Computed values

HSE06 hybrid DFT run on NaCuMnTe2 in No. 156 finished: theoretical smallest direct band-gap energy Eg,dir = 2.02 eV, theoretical Eg^SOC = 1.70 eV
r²SCAN+U run on Co3Cr4(PO4)6 in No. 2 finished: C45 = -1.2 GPa, C46 = -1.4 GPa, C56 = 1.8 GPa